First-principles data

| compound | space group | system | theory | remark | result |
|---|---|---|---|---|---|
| the reaction Al(CH3)3I* → Al(CH3)2I* + CH3* on Mo(111) | - | - | harmonic transition-state theory on RPBE//rev-vdW-DF2 | only an estimate, as no saddle converged; further bonds break past the saddle | log10 of the forward rate constant in s⁻¹ at 200 °C 10.9; log10 of the forward rate constant in s⁻¹ at 300 °C 11.1; log10 of the forward rate constant in s⁻¹ at 400 °C 11.3; log10 of the reverse rate constant in s⁻¹ at 300 °C, per site at unit coverages -1.3 |
| ZnO (zinc monoxide) | - | Zn-site Tc, charge +1, spin 2, about Cs symmetry, nucleus: O with 3 Zn at 1.95 to 1.98 Å and 1 Tc at 2.19 Å, 2.19 Å from the atom with the most spin | hybrid DFT (HSE06) | - | p contribution to the site's PAW-sphere spin magnetisation 0.095 electrons |
| H-covered Si(001)-2×1, strained by −1.5% in its plane | - | neutral Te atom on Si's site, 2.29 nm² cell | r2SCAN+rVV10 | this method missed its lab check; includes a rearrangement of the surface | ΔE(9→3) under a dimer row, negative when favorable -0.33 eV |
| otherwise H-terminated Ge(001)-(2×1) | - | reaction SnCl2(g) → SnCl2* (addition to dangling bonds; the Sn atom bridges the two sites) at the two atoms of one dimer (bare Ge and bare Ge), in-plane supercell area 2.56 nm² | transition-state theory on rev-vdW-DF2//r2SCAN+rVV10 | r2SCAN+rVV10 missed its lab check on barriers; a barrierless path may exist; a lower path may exist | log10 of the rate constant in s⁻¹ from the adsorbed state at 300 °C 5.9; log10 of the rate constant in s⁻¹ from the adsorbed state at 400 °C 7.0; log10 of the rate constant in s⁻¹ from the adsorbed state at 500 °C 7.7 |
| pristine Ni(111) | - | ordered monolayer of the carboxylic acid C13H10O2 (R-COOH → RCOO* + ½ H2, R = biphenyl-4-yl), areal density 3.85 nm⁻², 2-molecule supercell | r2SCAN+rVV10 on rev-vdW-DF2 geometries | not checked against measurements; uncertain by about 0.2 μB | ΔM_spin of the FM slab upon adsorption 0.1 μB per molecule |
| an extra O atom in amorphous Ta50N32O18 | - | mean over cells, most stable site half filled in equilibrium with ideal triplet O2 gas | RPBE on rescaled r2SCAN geometries | not checked against measurements; the glass itself settled at a site, which makes this unsure; a most stable site has a host atom moved to another place, and a lower one may have been missed; a learned potential made the glass | common logarithm of the gas pressure p (bar) at 25 °C -112.5; common logarithm of the gas pressure p (bar) at 100 °C -87.9; common logarithm of the gas pressure p (bar) at 400 °C -44.5 |
| a-InGaO (In:Ga = 1:1) | - | O atom (bonded to 2 In and 1 Ga; 3.07 Å from the defect) at interstitial H (charge -1; as a hydroxyl; nearest metals In at 2.4 Å, Ga at 2.4 Å, Ga at 2.5 Å, Ga at 2.8 Å and Ga at 3.1 Å) | DFT (r2SCAN) | such values missed their lab check; a learned potential made the glass; it may ionize in a larger cell; metals trap two of the electrons, and in HSE06 such forms are almost never as stable as charge +1; the sign means little, as η is near 1 | ¹⁷O quadrupolar coupling constant C_Q 4.38 MHz; electric-field-gradient (EFG) asymmetry η 0.92 |
| sapphire (Al₂O₃) | - | Hf replacing Al complexed with Ge replacing Al (Hf_Al–Ge_Al), charge-state-specific ground-state geometry | DD-r2SCAN | not checked against measurements | lowest principal value of the force dipole tensor at defect charge q = -2, Fermi level at the top of the valence band (positive when it dilates the crystal) 17.9 eV; intermediate principal double-force moment of the defect (elastic dipole, positive = expansive), charge -2, Fermi level at the top of the valence band 65.0 eV; largest elastic dipole eigenvalue at charge -2, Fermi energy at the valence-band maximum (positive if the lattice expands) 65.0 eV |
| dissociation of adsorbed Ti(CH₃)₂ into adsorbed Ti(CH₃) and CH₃ on Si/Ti-terminated C54-TiSi₂(131) (axis setting a < b < c) | - | - | optB88-vdW//rev-vdW-DF2 | the same calculation in rev-vdW-DF2 missed its lab check; the surface itself rearranges; no saddle was found on the path | proposed-path barrier height above the adsorbed initial state 1.09 eV |
| the gas-phase ion-pair formation e⁻ + MnEt(CO)5 → MnEt(CO)4⁻ (rearranged) + CO⁺ + e⁻ | - | - | PBE0-D3(BJ)//ωB97X-D3(BJ) | not checked against measurements | thermochemical threshold Eth(0 K) 13.44 eV |
| WSe₂ in the monolayer limit | - | one impact of a neutral 25 eV Ar atom, perpendicular impact, aimed 1.12 Å laterally from a surface Se at the very top and 1.16 Å from a W atom 1.7 Å beneath the top, 0 K slab | PBEsol molecular dynamics | not checked against measurements; one trajectory, not a mean | maximum depth d_max of Ar below the topmost host atom (negative above it) -0.50 Å; maximum energy imparted to any substrate atom 5.90 eV |
| O_i near the a-HfO₂/a-InGa₃Zn₂O₈ interface | - | depth 0.1 Å in a-HfO₂ from interface 2, q = +2: 1 Hf and 2 O neighbours, q = -2: 2 Hf and 1 In neighbours | DFT (r2SCAN) | one site in one model; a metastable level in HSE06; the glass itself may hold the carrier; not converged with the cell's size; the same calculation in HSE06 missed its lab check | -1/-2 trap level above the valence band edge of amorphous InGa₃Zn₂O₈ 0.74 eV |
| 4H-SiC | - | vanadium replacing Si complexed with P replacing C, 4H polytype, charge +1, spin 1/2, on the quasi-cubic site of C and the quasi-cubic site of Si, about Cs symmetry, nucleus: C with 3 Si at 1.87 to 1.91 Å and 1 V at 1.89 Å, 1.89 Å from the atom with the most spin | DD-PBE0 on HSE06 geometries | - | ¹³C isotropic hyperfine parameter a_iso -15.1 MHz; b(¹³C) (where A∥ = a + 2b) -1.86 MHz; N↑ − N↓ in the atom's Voronoi cell -0.040 electrons |
| cleavage of SiHCl₃* into SiCl₃* and H* on NiSi(111) with Ni/Si termination and 1.9 preadsorbed EtCp per nm² | - | slab cell with a surface area of 1.54 nm² | RPBE//rev-vdW-DF2 | the saddle is mainly another motion than the bond's breaking; the reactant is unbound in this method, so this means little | barrier height from the adsorbed reactant to the transition state 0.36 eV |
| gas-phase ligand exchange MoHCp(CO)3 + AlCl3 → MoCpCl(CO)3 + AlHCl2 | - | - | ωB97X-D3(BJ) | - | d(Mo–Cl) of the new bond in the first product 2.48 Å; BO_Mayer(Mo–Cl) of the new bond in product 1 0.94; first product's Hirshfeld charge on molybdenum 0.35 e; new Al–H bond length in the second product 1.56 Å; Mayer bond order of the new Al-H bond in the second product 0.96; Hirshfeld charge on Al in the second product 0.54 e |
| cyclo-C(CHCH₃)CHCHCHCH adsorbed on Rh(100) | - | - | r2SCAN+rVV10//rev-vdW-DF2 | the same calculation in rev-vdW-DF2 missed its lab check | adsorption energy ΔE_ads (exothermic negative) -4.57 eV; formation energy referenced to gas-phase CH₄ and H₂ 4.77 eV |
| β-Si₃N₄(0001) carrying 6.0 nm⁻² NH₂ and 6.0 nm⁻² NH, NH₂-to-F exchanged at 4.0 nm⁻² | - | one impact of a neutral 50 eV Ar atom, impacting along the normal, in-plane distances 1.43 Å from F (0.2 Å below the top) and 1.64 Å from H (0.8 Å below the top), at 0 K, when the force on the projectile peaks | PBEsol on r2SCAN geometries | not checked against measurements; one trajectory, not a mean | relative potential energy (reference: substrate at rest, projectile far from the surface) 19.72 eV |
| α-cristobalite SiO₂(101) slab bearing 4.9 single silanols (≡Si-OH) per square nanometer of surface | - | band of the O-H stretch of OH bonded to Hf (the higher in wavenumber of 2 such; one mode per cell) at the reacting site after the step O-HfCl2(OH)* + H2O → O-HfCl(OH)2* + HCl (earlier: HfCl4 binds at O-H and loses Cl as HCl, then H2O replaces the grafted group's Cl with OH, releasing HCl), 1.6 nm² per periodic cell | rev-vdW-DF2 | not checked against measurements; the product may have lower forms | IR intensity per cell with the field normal to the surface 80 km/mol |
| Mg1 Se4 Zn3 | P4̄3m | interstitial Al atom (Alᵢ), atomically ordered alloy, growth limit most favourable to defect formation, aluminum chemical potential of -0.07 eV measured from the element | r2SCAN with HSE06 band edges | a lower state may be missing; the guest may have taken a host atom's site; not checked against measurements | energy of formation for net charge +1 with the electron chemical potential at the VBM 0.88 eV |
| amorphous In-Ga oxide (In:Ga = 1:2) | - | O atom (bonded to 1 In and 2 Ga at 1.83 to 2.12 Å), defect-free, quenched sample 5 | r2SCAN with semicore states | such values missed their lab check; a learned potential made the glass | ¹⁷O quadrupolar coupling constant C_Q 4.34 MHz |
| amorphous HfO₂ bearing 6.7 fluorine atoms per square nanometer | - | intact adsorbed HfCp(NMe2)3, at a coverage of 0.84/nm² | r2SCAN on r2SCAN+rVV10 geometries | one small patch, and a learned potential made the glass; the surface is metastable, as it has a lower form | vacuum-level shift upon adsorption (vs. the adsorbate-free surface) -1.31 eV |
| TaNI₃* → TaNI₂* + I* on the N-terminated ε-TaN(101̄1) surface | - | - | rev-vdW-DF2 | this method puts whole depositions too far uphill | energy of reaction with all species adsorbed separately -0.57 eV |
| Ta on the Si site at the (114)[11̄0] symmetric tilt grain boundary in C11b WSi₂ | - | area per solute atom of 0.82 nm² | DFT (r2SCAN) | not checked against measurements; the fracture surfaces are metastable | free-surface minus interface segregation energy per solute atom (Rice-Wang, negative = embrittling), with the most stable site on either fracture surface -0.36 eV; solute-induced change in work of separation, with the solute at its most stable site on either fracture surface -0.07 J/m^2; E_seg^FS (substitutional in bulk WSi₂ → lowest-energy site on either fracture surface, negative = bound) -2.47 eV |
| sinoite (Si₂N₂O) | - | Sc replacing Si (Sc_Si), total magnetic moment 2 μB for q = +1 and 1 μB for q = 0 | hybrid DFT (HSE06) | - | mass-weighted structural difference ΔQ = (Σ mi ΔR_i²)^½ between charge states +1 and 0 1.32 amu^½ Å; largest atomic displacement between the +1 and 0 charge states 0.15 Å |